Computed values

Calculations on a stack of MoSe2, MoSe2 and WSe2 (bottom to top) in AbA CaC AcA stacking (sites lettered from the bottom, anions in capitals, strained to a common lattice) with HSE06 on r2SCAN+rVV10 geometries (remark: not checked against measurements) yield a contribution of layer 2 from the bottom to the conduction band minimum of 100 % and a contribution of layer 3 from the bottom to the conduction band minimum of 0.00 %.